Simulation summary

* monoclinic ZrO2, La_Zr, μ_tot(q = +1) = 2 μB, μ_tot(q = 0) = 1 μB: DFT-r2SCAN (remark: the same atoms are lower as another defect; one charge would lose its carrier to a band; such values missed their lab check) effective phonon frequency ħΩ for charge state +1 in the +1/0 configuration coordinate diagram 25 meV, Franck–Condon energy EFC in final charge state 0, from the ground-state geometry of initial charge state +1 0.96 eV, mean number of phonons emitted (Huang–Rhys factor) on relaxing in charge state 0 from the charge +1 geometry 22, effective phonon frequency ħΩ for charge state 0 in the +1/0 configuration coordinate diagram 37 meV, luminescence band width at 0 K for capture of an electron by the defect with charge +1 0.48 eV
* LaF3(0001) surface, ligand transfer F* + TiCl4 → Cl* + TiFCl3, which hands Cl to a top La atom (originally bonded to 9 F; already with 2 Cl in place of as many F), 1.33 nm² slab cell: RPBE//r2SCAN+rVV10 (remark: not checked against measurements; other bonds change too) energy of the separated products relative to the separated reactants -0.09 eV, ΔE from separated reactants to adsorbed products, prior to desorption 0.02 eV, product desorption energy -0.10 eV
* the reaction NH* → H* + N* on Al/Ni-terminated NiAl(110) precovered with 7.5 Al(CH3) per nm², 0.94 nm² cell: rev-vdW-DF2 (remark: not checked against measurements; an adsorbed state may be short-lived) ΔE_rxn (species adsorbed separately) 0.79 eV
* the aqueous cleavage of the Si-O bond of SiF3-OSi(OH)3 (a cluster model of SiO2) by OH⁻, 4 further explicit waters, etchant at 1 mol/L, an alternative to the lowest path found, associative path: r2SCAN-D4/SMD//B3LYP-D4 (remark: this method missed its lab check; the vibrations don't confirm a saddle) maximum Gibbs energy rise from the reactants or any minimum to a later transition state at 25 °C 58.1 kJ mol⁻¹
* monoclinic HfO2, W_Hf-Y_Hf pair, charge -1, spin 1, about C1 symmetry, nucleus: Hf with 7 O at 2.00 to 2.29 Å, 3.4 Å from the atom with the most spin: PBEsol on HSE06 geometries (remark: hardly checked against measurements for such a metal; the isotropic part lacks core polarization) Hf-177 isotropic HFCC 4.38 MHz, ¹⁷⁷Hf dipolar HFC A_dip (A∥ = A_iso + 2A_dip) 0.50 MHz
* alpha-quartz SiO2, Ge_Si-Sn_Si pair, charge -1, spin 1/2, about C1 symmetry, nucleus: O with 1 Si at 1.59 Å and 1 Sn at 1.97 Å, 1.97 Å from the atom with the most spin: PBEsol on HSE06 geometries (remark: a lower, rearranged state exists) ¹⁷O hyperfine coupling (Axx + Ayy + Azz)/3 -41.4 MHz, ¹⁷O anisotropic HFCC A_aniso (A∥ = A_iso + 2A_aniso) -6.03 MHz, ¹⁷O CQ -4.48 MHz, local spin population from Voronoi analysis 0.040 electrons
* Mo diffusion along the (10-12)[1-210] symmetric tilt grain boundary in hcp Ru: DFT-r2SCAN (remark: this method missed its lab check) segregation energy from the energetically most favorable site in bulk ruthenium (negative if exothermic) -0.26 eV
* amorphous InGaO_x (In/Ga = 3/1), O atom (bonded to 4 In; 2.68 Å from the defect) at interstitial H (charge -1; as H on metal; nearest metals In at 1.8 Å, In at 2.1 Å, In at 2.3 Å, In at 2.8 Å and In at 3.5 Å): LAK on r2SCAN geometries (remark: such values missed their lab check; a learned potential made the glass; usually not the lowest form at this charge) NQCC C_Q for ¹⁷O 0.60 MHz